Calculated properties

gaseous B(OEt)2, name: diethoxoboron; binary-encounter-Bethe (BEB) theory on Hartree-Fock orbitals with an ωB97M-V threshold (remark: this method missed its lab check); peak total electron-impact ionization cross section 14.9 Å²
the reaction Ru(cymene)(chd)* + O* → Ru(cyclo[C(C(CH3)2)CHCHC(CH3)CHCH])(chd)* + OH* on Ru(10-11), chd: 1,3-cyclohexadiene, cymene: p-cymene; r2SCAN+rVV10//rev-vdW-DF2 (remark: this method puts whole depositions too far uphill; an adsorbate's ring lies on the surface, and has nearly left its metal); reaction energy (each species adsorbed separately) -3.34 eV
molybdenum carbide (MoC) (P-6m2), Zn-for-Mo substitution (Zn(Mo)); optB86b-vdW on r2SCAN geometries (remark: not checked against measurements); solution energy (against bulk Zn and bulk Mo) 4.21 eV
aqueous-phase [Sb(H3SiO4)(OH)2], trigonal pyramidal, singlet, ligand bound by 1 O, protonated at O ×3; ligand, in any protonation state: silicate; ωB97M-V/SMD//B3LYP-D4 with no outer waters; Wiberg bond order from Sb to the ligand's O 0.65; Wiberg bond order from Sb to hydroxide 0.70
w-AlN, Pd-for-Al substitution (Pd(Al)), net spin 1 μB at charge +2 and 2 μB at charge +1; HISS (remark: such barriers missed their lab check, and real ones can be far lower); classical capture barrier from the configuration-coordinate curves (hole capture at charge +1) 0.02 eV; Marcus capture barrier (hole capture at charge +1) 0.03 eV
SiC (P63mc), S on C's site at the threading edge (a-type) dislocation, 4H polytype, Burgers vector 1/3⟨11-20⟩, line along [0001], glide plane (1-100), lowest core structure found, one defect per 10.1 Å of line; r²SCAN; distance from S to its nearest atom (at the core, charge 0) 2.20 Å; Löwdin charge of S (at the core, charge 0) -0.08 e; distance of its best site from the core's centre (charge 0) 1.0 Å; excess Voronoi volume of its best site in the clean core (charge 0) 35.0 %
amorphous Ti54W36N10 (a-Ti54W36N10), melt-quenched; GGA-PBEsol (remark: a learned potential made the glass); typical distance from N to the nearest N 3.05 Å; typical distance from N to the nearest W 2.30 Å; typical distance from N to the nearest Ti 2.01 Å; typical distance from W to the nearest W 2.59 Å; typical distance from W to the nearest Ti 2.62 Å; typical distance from Ti to the nearest Ti 2.70 Å
β-ZrF4(100) with one added ZrF4 unit, reaction ZrBr* + F* + HBr(g) → ZrBr2* + HF(g) at the added Zr atom (originally bonded to 6 F), 1.54 nm² cell; ωB97M-V//r2SCAN+rVV10 (remark: not checked against measurements); reaction energy of the ligand's uptake 0.23 eV
cubic GaP, O-for-P substitution complexed with a Si-for-Ga substitution (O(P)–Si(Ga)), charge 0; r²SCAN (remark: such values missed their lab check, which had only other elements; one k-point can split like atoms by about 0.3 eV); initial-state Ga 2p binding-energy shift from the perfect crystal (one atom 4.0 Å from the defect's centre) 0.13 eV; initial-state P 2p binding-energy shift from the perfect crystal (one atom 4.4 Å from the defect's centre) 0.12 eV; initial-state Ga 2p binding-energy shift from the perfect crystal (one atom 5.1 Å from the defect's centre) 0.29 eV; initial-state Ga 2p binding-energy shift from the perfect crystal (one atom 5.7 Å from the defect's centre) -0.23 eV
HCOOH* → HCO* + OH* on the Rh(111) surface with 1.3 (Cp) nm⁻² preadsorbed, 1.57 nm² cell; r2SCAN+rVV10//rev-vdW-DF2 (remark: the same calculation in rev-vdW-DF2 missed its lab check on clean surfaces' barriers; the slab's lower magnetic state isn't used; the clean surface's cell may differ in width); energy of the transition state less that on the clean surface, both relative to the gas -0.18 eV
amorphous oxide with a metal composition of In:Ga:Zn = 2:3:1, O atom (bonded to 2 In and 2 Zn; 3.32 Å from the defect) at an O vacancy holding one H (charge +1; as H on metal; the missing O was bonded to 1 In, 1 Ga and 2 Zn; nearest metals Zn at 1.9 Å, Zn at 2.0 Å, Ga at 2.1 Å, In at 2.4 Å and In at 3.3 Å); LAK on r2SCAN geometries (remark: such values missed their lab check; a learned potential made the glass); quadrupole coupling C_Q of ¹⁷O -1.79 MHz
gaseous RhO2, 10 Pa in 100 Pa of N2; unimolecular rate theory on CCSD(T)//PBE0-D3(BJ) (remark: the same calculation in ωB97M-V missed its lab check on main-group rates; a large T1 diagnostic; the program warned about an electronic state); log10 of the total one-step unimolecular decomposition rate in s⁻¹ (100 °C) -45.7; log10 of the total one-step unimolecular decomposition rate in s⁻¹ (200 °C) -34.1; log10 of the total one-step unimolecular decomposition rate in s⁻¹ (300 °C) -26.5; log10 of the total one-step unimolecular decomposition rate in s⁻¹ (400 °C) -21.2
outward diffusion of P at the Si-terminated C49-TiSi2(021) surface, axes a < c < b, 1.2 P atoms/nm², from its most stable site 2.37 to 4.73 Å deep to that up to 2.37 Å deep; RPBE on rescaled rev-vdW-DF2 geometries (remark: not checked against measurements; the real surface would probably be partly covered by its own adatoms; metastable, as a structure with a displaced host atom lies over 1 eV lower; a lower minimum on the inner side makes the barrier from there higher; the saddle leads to a state with a displaced host atom; not the effective barrier, as the route passes a lower minimum that would trap the atom); energy of the saddle point relative to the starting site (without zero-point energy) 0.05 eV
non-crystalline In-Zn oxide of metal composition In:Zn = 1:1, O atom (bonded to 1 In and 3 Zn; 3.60 Å from the defect) at interstitial H (charge +1; as a hydroxyl; nearest metals In at 2.6 Å, In at 2.7 Å, In at 2.8 Å, Zn at 3.0 Å and In at 3.1 Å); LAK on r2SCAN geometries (remark: such values missed their lab check; a learned potential made the glass); quadrupole coupling C_Q of ¹⁷O 2.79 MHz
Si(111), with one OH on each top Si atom, ordered monolayer of the silanetriol C8H20O3Si (O-H* + R-Si(OH)3 → O-Si(OH)2R* + H2O, R = octyl); optB88-vdW on rev-vdW-DF2 geometries (remark: this kind of calculation missed its lab check; the silanes aren't cross-linked); packing density with the lowest energy per molecule (out of 3.13 and 3.91) 3.13 molecules/nm²
wurtzite GaN (P6_3mc), B-for-Ga substitution complexed with a Sc-for-Ga substitution (B(Ga)–Sc(Ga)), charge +1, spin 1/2, about Cs symmetry, nucleus: N with 3 Ga at 1.94 to 1.96 Å, with the most spin; HSE; isotropic ¹⁴N hyperfine coupling a 32.0 MHz; axial ¹⁴N hyperfine coupling b (A∥ = a + 2b) 37.7 MHz; quadrupole coupling eQVzz/h of ¹⁴N 4.44 MHz; field-gradient asymmetry η 0.05; net spin on the atom (in its Voronoi cell) 0.831 electrons; net s spin on the atom (in its PAW sphere) 0.022 electrons
bixbyite In2O3, Mg-for-In substitution complexed with a Si-for-In substitution (Mg(In)–Si(In)), charge 0, C1 symmetry, local vibrational mode: the highest of 6 found about its light atoms, mainly a stretch of O-Si; HSE06 at r2SCAN's lattice (remark: its lab check passed, but had no case like this; the structure may be metastable in r2SCAN; further local modes may be missing); harmonic wavenumber 813 cm-1
TiN(111) with a complete O monolayer in place of the next N and H on 33% of the O sites, reaction O-H* + InMe3 → O-InMe2* + CH4 (first ligand exchange), 0.93 nm² cell; r2SCAN+rVV10; Bader charge of the reacting H atom at the transition state 0.49 e; Bader charge of the reacting In atom at the transition state 1.41 e; Bader charge of the reacting C atom at the transition state -0.45 e
cubic ZnSe, In-for-Zn substitution complexed with an interstitial H atom (In(Zn)–H(i)), charge 0, C3v symmetry; r²SCAN; bond length H-In (at the defect, 64-site cell, one k-point) 1.802 Å; net spin moment 0 μB
iron cluster (n = 2) on a monolayer MoSe2 support, lowest form found, unreacted with the surface; GGA-PBEsol (remark: the same calculation in r2SCAN+rVV10 missed its lab check; rests on an intact structure that is metastable against reacting with the surface; the flat form isn't level); binding energy per atom against isolated adatoms (positive if bound) 0.13 eV; energy to detach one atom as an isolated adatom 0.27 eV; energy per atom relative to the bulk metal 3.12 eV; binding energy per atom against free atoms (positive if bound) 2.54 eV
CaF2 (Fm-3m), Re on Ca's site; r2SCAN with HSE06 band edges (remark: a further charge may be stable); lowest stable charge -4 e
wurtzite ZnO(10-10) bearing 11.9 F per nm² after fluorination, Hf atom (bonded to 4 Cl, and to O and F of the surface) of intact adsorbed HfCl4, coverage 0.75 per nm²; r2SCAN+rVV10 (remark: the surface is metastable, as it has a lower form; at best metastable, as a reacted form is lower; a bond of the surface opens); shortest bond length Hf-Cl 2.33 Å; longest bond length Hf-Cl 2.67 Å; bond length Hf-O (to the surface) 2.08 Å; bond length Hf-F (to the surface) 2.09 Å; height above the adsorbate-free surface's top heavy atom 0.4 Å
magnesium cadmium telluride (Mg3CdTe4) (P-43m), La-for-Mg substitution (La(Mg)), an ordered alloy; HSE (remark: this charge state isn't settled); distance from the La atom to its nearest neighbour, Te (charge +1) 3.08 Å; displacement of the La atom from the lattice site (charge +1) 0.03 Å; distance from the La atom to its nearest neighbour, Te (charge -1) 3.09 Å; displacement of the La atom from the lattice site (charge -1) 0.26 Å
the aqueous equilibrium [As(C2H3O2)(OH)2] ⇌ [AsO(C2H3O2)(OH)]⁻ + H⁺, ligand, in any protonation state: acetate; PBE0-D3(BJ)/SMD//B3LYP-D4 with 12 explicit outer waters (remark: the same calculation in ωB97M-V/SMD missed its lab check; the method's mean absolute error on like measurements is 2.2 log units); pKa at 25 °C 7.7